DFT results

1. WCl5* → WCl4* + Cl* on tetragonal WSi2(112), Si-terminated, 4.8 CH3 nm⁻² precoverage, lateral cell area: 1.24 nm²: RPBE//rev-vdW-DF2 (remark: the surface itself rearranges; the layer rearranges into a higher form than its reference, and a lower one may exist; getting through the layer probably has a higher barrier; it binds differently on the clean surface) transition-state energy relative to that on the clean surface, both referenced to the gas phase 3.86 eV